DFT results

crystal  symmetry  system  functional  remark  result
F8 Li1 Na1 Y2  Cmcm  neutral missing F atom (next to 1 Li, 1 Na and 2 Y), cell size N<sub>atoms</sub> = 24  DFT-HSE06  -  mean outward relaxation of the nearest neighbours around the defect 0.070 Å; maximum atomic displacement in the host lattice 0.306 Å
In3 P1 Sb2  P-3m1  -  DFT-r2SCAN  -  a-axis length 4.072 Å; unit-cell parameter c 10.71 Å
YO  R-3m  neutral Y vacancy (14-fold site), 28-atom cell  DFT-r2SCAN  -  mean outward relaxation of the nearest neighbours around the defect 0.214 Å; maximum atomic displacement in the host lattice 0.214 Å
Hg1 Pb7 Te8  Pmmm  Bi atom occupying a Te lattice site (site 1 of 5), 1 in every 16 substituted  DFT-HSE06  -  theoretical E<sub>LUMO</sub> − E<sub>HOMO</sub> 0.000 eV
Bi2 O6 Zn1  P-31m  (11-20) slab, slab thickness = 10.9 Å  MACE-MPA-0 (machine-learned potential)  -  surface formation energy 0.6 J/m2
cubic Hf3N4  I-43d  La substituting for Hf, 1 in 12  DFT-HSE06  -  energy of substitution 4.1 eV
CaPd2Sn  -  (100) film, about 8 Å thick (on the ordered crystal's own axes), with Ge for the outermost Sn  DFT-HSE06  -  theoretical band gap 0.0 eV
Cd2 Sr1  -  (110)-oriented slab, approximately 11 Å thick  DFT-PBEsol  -  electronic density of states near the Fermi level (within about 0.2 eV) 0.747 states/eV per atom
Cs2 H6 Si1  P-3m1  (11-20) slab, slab thickness = 5.7 Å  DFT-HSE06  -  theoretical band gap 2.5 eV
Ga6 S1 Se1 Te4  -  neutral missing Te atom (site 4 of 4) in a sheet, cell size N<sub>atoms</sub> = 60  HISS  doubtful  electron affinity χ 4.2 eV
Mg1 S2 Se1 Zn2  Imm2  (100) slab, slab thickness = 9.7 Å  DFT-r2SCAN  -  valence band maximum below the vacuum level 6.2 eV
C2 Si1 Ti1  P-4m2  N atom occupying a C lattice site, 1 in every 16 substituted  DFT (LDA)  -  theoretical width of the largest electronic gap close to E<sub>F</sub> 0.290 eV; theoretical E<sub>LUMO</sub> − E<sub>HOMO</sub> 0.000 eV
Li3 O4 Ta1  C2/m  neutral missing Ta atom, cell size N<sub>atoms</sub> = 48  r2SCAN+D3(BJ)-ATM  -  net spin magnetisation per cell 5 Bohr magnetons; maximum spin magnetic moment on a single atom 0.992 Bohr magnetons
Bi1 Sc5 Te4  C2/m  P atom occupying a Te lattice site (site 1 of 2), 1 in every 12 substituted  r2SCAN+SOC  doubtful: it includes the strain energy of another functional's geometry  energy of substitution -1.7 eV
C1 Si6 Sn1  Cm  -  DFT-PBEsol  -  isotropic shear modulus μ (Hill approximation) 52.47 GPa; E<sub>VRH</sub> 133.4 GPa; VRH Poisson's ratio 0.271; longitudinal wave velocity of the polycrystalline aggregate 7.015 km/s; transverse sound velocity v<sub>t</sub> of the polycrystalline aggregate 3.930 km/s; Θ<sub>D</sub> (elastic) 494.4 K
Se4 Sn3  -  free-standing 2D crystal  DFT-r2SCAN  -  electronic density of states near the Fermi level (within about 0.4 eV) 0.421 states/eV per atom